First-principles data

clean monoclinic WO₃(001) surface, ligand transfer O* + SF4 → O-SF3* + F*, which hands F to a top W atom (originally bonded to 5 O), 1.08 nm^2 surface supercell; r2SCAN+rVV10; r(F-W) at the TS, bond formed: 2.10 Å; r(S-O) at the TS, bond formed: 2.02 Å; r(S-F) at the TS, bond broken: 2.11 Å; lower limit of the imaginary vibrational frequency at the transition state: 236 cm^-1